Simulation summary

r2SCAN meta-GGA gives a Ga atom (bonded to 5 O; 2.54 Å from the defect) at interstitial H (charge +1; as a hydroxyl; nearest metals Ga at 2.4 Å, Ga at 2.5 Å, Ga at 2.6 Å, Ga at 2.8 Å and Ga at 3.1 Å) in amorphous In-Ga oxide (In:Ga = 1:5) (remark: such values missed their lab check; a learned potential made the glass; includes a lasting rearrangement of the glass) a quadrupole coupling C_Q of ⁷¹Ga of -14.0 MHz and a field-gradient asymmetry η of 0.76.
r2SCAN meta-GGA predicts that a Ga atom (neighbours O at 1.80, 1.82 and 1.83 Å; H at 1.58 Å; nearest metal Ga at 3.06 Å; 1.58 Å from the defect) at an O vacancy with one H 4.0 Å away (charge +1; as H on metal; the missing O was bonded to 3 Ga; the metals nearest to the vacant site are Ga at 1.7 Å, Ga at 2.1 Å, Ga at 2.4 Å, Ga at 3.0 Å and Ga at 3.4 Å) in amorphous ternary oxide containing gallium and zinc in a mole ratio of 5 to 1 (remark: such values missed their lab check; a learned potential made the glass; includes a lasting rearrangement of the glass) has a quadrupole coupling C_Q of ⁷¹Ga of 11.8 MHz and a field-gradient asymmetry η of 0.50.